{"compound": "MoCoPt2", "space_group": "No. 63", "method": "r2SCAN", "avg. distance from Pt to its 12 NNs [Å]": 2.729}
{"compound": "HgZnSe2", "space_group": "No. 122", "method": "r2SCAN+SOC", "cell volume per atom [Å^3/atom]": 25.7}